Computed values

Calculations on Cs2Pd2NpS4 (C2/m) with r2SCAN+rVV10 yield a states at Fermi level with spin-orbit coupling of 0.30 per eV per atom.

Calculations on Zr₄Sr₄O₁₁ (#6) with HSE yield a calculated least direct gap of 0.83 eV, a calculated band gap with spin-orbit coupling of 0.73 eV and a calculated least direct gap with spin-orbit coupling of 0.83 eV.

Calculations on IrMnAgCl₆ (#163) with r2SCAN+U yield a volume of 23 Å³ per atom.

With r²SCAN, we obtain for EuKRb₂F₆ (#14) a calculated least direct gap of 1.00 eV.

Calculations on AuAg₂SbTe₄ (#10) with r2SCAN+rVV10 yield a states at the Fermi level of 0.35 per eV per atom.

Calculations on Al₂EuSe₂S₂ (#66) with r2SCAN+rVV10 shifted to the HSE06 gap yield a refractive index at long wavelengths of 2.12, an electronic permittivity of 4.51, a refractive index at 589 nm of 2.18, a birefringence at long wavelengths of 0.071, a birefringence at 589 nm of 0.073 and a Abbe number of 25.

With r²SCAN, we obtain for CuCaBN (#129) an electrons per atom (filled shells, Cu 3d) of 9.7, a band centre from the Fermi level (filled shells, Cu 3d) of -3.75 eV, an electrons per atom (filled shells, B 2p) of 2.3, a band centre from the Fermi level (filled shells, B 2p) of -4.67 eV, an electrons per atom (filled shells, N 2p) of 4.4 and a band centre from the Fermi level (filled shells, N 2p) of -4.29 eV.

Calculations on Ba2Zn2In (C2/m) with r²SCAN yield a field gradient Vzz (In) of -1.11 ×10²¹ V/m², a field gradient's asymmetry (In) of 0.93, a quadrupole coupling size (In) of 20.8 MHz and a highest NQR line (In) of 3.21 MHz.

Calculations on PbHfAs₂O₈ (#12) with HSE yield a calculated band gap of 5.3 eV.

Calculations on CaSe2 (I4/mcm) with r²SCAN yield a mean Bader charge (Ca) of 1.50 e and a mean Bader charge (Se) of -0.75 e.

With r2SCAN+U, we obtain for MnAl2AsO8 (Cmmm) a resistivity times mean free path along worst axis of 73.8 ×10⁻¹⁶ Ω m² and a spin polarisation of current of 18 %.

With r²SCAN, we obtain for LuB₃H₁₂ (#226) a calculated least direct gap of 5.14 eV.